Task: estimate the HSE06@PBE result for the (11-20) surface of CdHgBe2S4 (P3m1) (9.3 Å film).
Answer: ionization potential (IP) 6.24 eV

Q: What does HSE06@PBE give for the (11-20) face of A-type Y<sub>2</sub>O<sub>3</sub> (7.3 Å film)?
A: The ionization potential (IP) is 5.56 eV.

Q: What does PBE+D3 give for the (100) face of Ga<sub>2</sub>AlP<sub>3</sub> (Imm2) (11.7 Å film)?
A: The ionization potential (IP) is 5.46 eV.

Q: What does PBE+D3(BJ) give for a sheet of W4S3O5 (Cm) (2 layers) (remark: doubtful)?
A: The ionization potential (IP) is 4.74 eV.